[DFT (r2SCAN)] Pd₈SnAs₂ [C2/m, No. 12]: zz component of the Sn electric-field-gradient tensor in its principal axis system = 9.00 ×10²¹ V/m², EFG asymmetry (Sn) = 0.16, zz component of the As electric-field-gradient tensor in its principal axis system = -4.46 ×10²¹ V/m², EFG asymmetry (As) = 0.53, absolute value of the nuclear quadrupole coupling constant of arsenic = 33.5 MHz, highest nuclear quadrupole resonance frequency of arsenic = 17.5 MHz